Calculated properties

Boltzmann equation in the hybrid HSE06 predicts that AlMoF₆ (R-3, #148) (temperature: 300) has a mean width of the phonons, as a share of their frequency, at 300 K by the Boltzmann equation in HSE06 of 2.03 % and a share of the lattice thermal conductivity that is tunnelling between modes at 300 K by the Boltzmann equation in HSE06 of 5.07 %.
Boltzmann equation in the hybrid HSE06 gives Fr₂Si₄O₉ (C2/m, #12) (temperature: 300) a mean width of the phonons, as a share of their frequency, at 300 K by the Boltzmann equation in HSE06 of 12.26 %.
Boltzmann equation in the hybrid HSE06 gives Mg₈Ni₃Mn₂O₁₃ (P1, #1) (temperature: 300) a mean width of the phonons, as a share of their frequency, at 300 K by the Boltzmann equation in HSE06 of 1.40 %.
Boltzmann equation in the hybrid HSE06 gives Rb₂I₃O₈(IO₃) (P6₃, #173) (temperature: 300) a mean width of the phonons, as a share of their frequency, at 300 K by the Boltzmann equation in HSE06 of 8.99 %.
Boltzmann equation in the hybrid HSE06 gives TlCuSe₄ (P2₁2₁2₁, #19) (temperature: 300) (remark: relaxed again to a volume 9% larger than its try's) a mean width of the phonons, as a share of their frequency, at 300 K by the Boltzmann equation in HSE06 of 9.25 %.